Calculated properties

We ran RPBE ΔSCF on r2SCAN+rVV10 geometries on a surface Pt atom (bonded to 9 Pt, and to Si of the adsorbate; 0.2 Å above the adsorbate-free surface's top heavy atom) beside the adsorbed product of the step SiCl4 → SiCl3* + Cl* on Pt(111) (clean surface) (coverage 0.94 per nm²) (remark: its lab check passed, but had no case like this; the program warned about the relaxation's electronic state; the product may have lower forms) and found that its core-level Pt 4f7/2 binding energy (from the Fermi level, calibrated to one measured line) is 71.70 eV and its core-level Pt 4f7/2 binding-energy shift (relative to the substrate's own line) is 0.64 eV.